DFT results

According to DFT-r2SCAN, an O atom (bonded to 1 In and 2 Ga; 2.71 Å from the defect) at interstitial H (charge -1; as a hydroxyl; nearest metals Ga at 2.2 Å, In at 2.5 Å, Zn at 2.6 Å, Ga at 2.7 Å and Ga at 2.8 Å) in melt-quenched amorphous InGaZnO₄ (quench rate 3 K/ps) (remark: not checked against measurements; a learned potential made the glass; it may ionize in a larger cell; metals trap two of the electrons, and in HSE06 such forms are almost never as stable as charge +1; includes a lasting rearrangement of the glass; without the cell's charged background, about 0.2 eV higher per unit of positive charge; with the core hole its sign may differ) has an initial-state O 1s core-level shift (CLS) from the mean O binding energy in the defect-free film of 0.38 eV and an initial-state chemical shift of the O 1s XPS binding energy from the same atom's defect-free value of 0.10 eV.